Simulation summary

PBE+D3 run on CdGeAs2, (110) film, about 8 Å thick (on the ordered crystal's own axes) finished: valence band maximum below the vacuum level = 4.81 eV
PBEsol run on Cl6Cs2GeSn (space group #123) finished: formation enthalpy = -1.43 eV per atom
r2SCAN run on face-centered cubic titanium, (110) facet, thickness t = 12.9 Å finished: density of electronic states g(E) within roughly 0.2 eV on either side of the Fermi level = 1.389 states/eV per atom
PBEsol run on GaInO6Sc2 (space group #146), Pb_Ga, site fraction 1/4 finished: a-axis length = 5.353 Å, c = 14.26 Å, mean dopant–neighbour distance over the 6 closest atoms = 2.308 Å, relative change in mean atomic volume = 3.180 %
WC run on ordered Hf0.5Zr0.5O2 (space group #4), (001) facet, thickness t = 10.4 Å finished: calculated smallest valence-to-conduction band gap at the same k-point = 3.482 eV
revPBE+D3(BJ) run on BiSb3Se6 (space group #160) finished: calculated highest occupied to lowest unoccupied eigenvalue gap = 0.133 eV
HSE06@PBE run on Al5GaSe4Te2, freestanding sheet (remark: doubtful) finished: valence band maximum below the vacuum level = 6.10 eV
r2SCAN run on Ga2Ge2ScZr (space group #38), (010) facet, thickness t = 9.7 Å finished: average nearest-neighbor distance = 2.741 Å, slab thickness between the outermost nuclei = 8.882 Å, minimum atomic pair distance r_min = 2.516 Å